formula	space group	system	method	remark	result
W$_3$Mo$_2$	#69	+0.75% axial strain in the [001] direction	DFT-LDA	doubtful	strain energy E$_s$ 1.062 meV/atom
Cs2LiRhF6	P-3m1	-2% uniaxial strain along [11-20]	r2SCAN meta-GGA	-	strain energy E$_s$ 1.209 meV/atom; uniaxial stress σ (positive in tension) -0.865 GPa
SiO$_2$	#19	(001) plane strained biaxially by +1%, remaining dimensions unchanged	MACE-MPA-0 (machine-learned potential)	-	strain energy E$_s$ 0.510 meV/atom; mean in-plane stress σ$_∥$ (positive = tensile) 0.506 GPa
V$_2$CAs$_2$	#166	+1.5% (0001) biaxial strain	r2SCAN+D3(BJ)	-	strain energy E$_s$ 5.859 meV/atom; mean in-plane stress σ$_∥$ (positive = tensile) 4.208 GPa
Ba$_2$TlNbO$_6$	#148	+0.8% axial strain in the [0001] direction	r2SCAN meta-GGA	-	strain energy E$_s$ 0.472 meV/atom; uniaxial stress σ (positive in tension) 1.280 GPa
rhombohedral ZnIrMg2O6	R3	+3% shear strain between [11-20] and [0001]	MACE-MPA-0 (machine-learned potential)	-	strain energy E$_s$ 0.930 meV/atom; τ 0.907 GPa
TiSn$_3$S$_6$Se$_2$	#5	+0.8% (100) biaxial strain	r2SCAN meta-GGA	-	strain energy E$_s$ 0.511 meV/atom; mean in-plane stress σ$_∥$ (positive = tensile) 0.503 GPa
Co$_2$WSi$_3$	#115	+1.6% (001) biaxial strain	DFT (PBEsol)	-	strain energy E$_s$ 7.789 meV/atom; mean in-plane stress σ$_∥$ (positive = tensile) 5.805 GPa
TiNbMo$_{14}$	#65	+3% axial strain in the [001] direction	r2SCAN meta-GGA	doubtful	strain energy E$_s$ 11.69 meV/atom
GaAlBi$_2$	#25	+3% (001) biaxial strain	BEEF-vdW	doubtful	strain energy E$_s$ 9.358 meV/atom
Ca$_2$Ni$_2$O$_5$	#123	+1.2% (110) biaxial strain	PET-OMAD-S (machine-learned potential)	-	strain energy E$_s$ 2.620 meV/atom; mean in-plane stress σ$_∥$ (positive = tensile) 3.134 GPa
lapieite (CuNiSbS$_3$)	-	+0.5% (001) biaxial strain	DFT (PBEsol)	-	strain energy E$_s$ 0.174 meV/atom; mean in-plane stress σ$_∥$ (positive = tensile) 0.432 GPa